First-principles data

When the (10-12) surface of trigonal Cr-Ru-Al compound Cr2Ru3Al [P-3m1, no. 164] is calculated with PBEsol, the γ_surf is 2.70 J m⁻².

When the (100) surface of C15 ScNi2 (spin polarization neglected) is calculated with r²SCAN, the γ_surf is 2.04 J m⁻².

When the (011) surface of orthorhombic Nb10V14GaSn7H2 [Pmmm, no. 47] is calculated with r²SCAN, the γ_surf is 1.90 J m⁻².

We ran r²SCAN on the (010) surface of monoclinic Be3Al6GeSi2N12 [Pc, no. 7] and found that its γ_surf is 1.84 J m⁻².

When the (10-10) surface of hexagonal Zr-Nb-Fe compound ZrNb2Fe5 [P63mc, no. 186] is calculated with r²SCAN, the γ_surf is 2.45 J m⁻².

When the (112) surface of orthorhombic InGaGe2Te [Imma, no. 74] is calculated with r²SCAN+rVV10, the γ_surf is 0.71 J m⁻².

When the (110) surface of cubic Sc-Ti-Mn compound ScTi3Mn4 [Im-3m, no. 229] is calculated with r²SCAN, the γ_surf is 1.49 J m⁻².

When the (10-2) surface of monoclinic Li4Mn3Cr(PO4)4 [Pm, no. 6] is calculated with r²SCAN (remark: may be polar), the γ_surf is 0.80 J m⁻².